{"compound": "AlZnCuBa", "space_group": "R3m", "system": "V_Cu^×, supercell size: 32 atoms", "method": "r²SCAN+D3(BJ)", "density of states within about 0.4 eV of the Fermi level [states/eV per atom]": 0.529}
{"compound": "Al4Au3IrLa2", "space_group": "P-4m2", "system": "Ir_La^×, supercell size: 30 atoms", "method": "r²SCAN", "density of states within about 0.4 eV of the Fermi level [states/eV per atom]": 0.511}
{"compound": "IrSr6Ba8", "space_group": "R-3", "system": "C_i^×, supercell size: 30 atoms", "method": "HSE", "density of states within about 0.4 eV of the Fermi level [states/eV per atom]": 0.944}
{"compound": "Sn2Si7C3", "space_group": "Cm", "method": "GGA-PBEsol", "density of states within about 0.4 eV of the Fermi level [states/eV per atom]": 0.196}
{"compound": "SnNi8La3", "space_group": "Cm", "system": "V_Ni^× (site 4 of 4), supercell size: 36 atoms", "method": "GGA-PBEsol", "density of states within about 0.4 eV of the Fermi level [states/eV per atom]": 0.743}
{"compound": "ordered AlP0.5As0.5", "space_group": "C2/m", "system": "V_As^×, supercell size: 32 atoms", "method": "OFR2", "density of states within about 0.4 eV of the Fermi level [states/eV per atom]": 0.139}
{"compound": "CsCl-type RuSi", "space_group": "Pm-3m", "method": "r²SCAN+SOC", "density of states within about 0.4 eV of the Fermi level [states/eV per atom]": 0.137}
{"compound": "Sn4AuPd2", "space_group": "C2/m", "method": "r²SCAN", "density of states within about 0.4 eV of the Fermi level [states/eV per atom]": 0.348}
{"compound": "BiPd6O8", "space_group": "Fm-3m", "system": "V_O^×, supercell size: 30 atoms", "method": "GGA-PBEsol", "density of states within about 0.4 eV of the Fermi level [states/eV per atom]": 0.260}
{"compound": "Pt14HfMg", "space_group": "P4/mmm", "system": "Hf_Pt^× (site 1 of 5), supercell size: 32 atoms", "method": "HSEsol", "density of states within about 0.4 eV of the Fermi level [states/eV per atom]": 0.724}
{"compound": "TiAl3-type Pd3In", "space_group": "I4/mmm", "method": "r²SCAN+rVV10", "density of states within about 0.4 eV of the Fermi level [states/eV per atom]": 0.482}
{"compound": "Ce3FeAlS7", "space_group": "P63", "method": "GGA-PBEsol", "density of states within about 0.4 eV of the Fermi level [states/eV per atom]": 2.176, "spin polarisation near the Fermi level [%]": 54.26, "largest spin moment on one atom [μB]": 2.099}